DFT results

| Compound | Space group | Theory | Result |
|---|---|---|---|
| half-Heusler TiPtGe | - | PBEsol | ΔH_f -0.89 eV atom⁻¹ |
| CoMn₂F₆ | P1̄, triclinic | r2SCAN+U | highest magnetic moment on any atom 4.24 μ_B; magnetisation μ_0M 0.72 T; energy of the lowest non-ferromagnetic order relative to the ferromagnetic state -18.2 meV per magnetic atom |
| PtI₃Cl | Cc, monoclinic | r2SCAN+rVV10 | mean atomic volume 34.0 Å³ per atom |
| MgV3Ni2B4 | Pmmm | PBE | crystal density 5.56 g/cm3; energy relative to the most stable decomposition products 102 meV atom⁻¹; E_coh 5.77 eV atom⁻¹; total DOS at the Fermi energy 0.78 per eV per atom |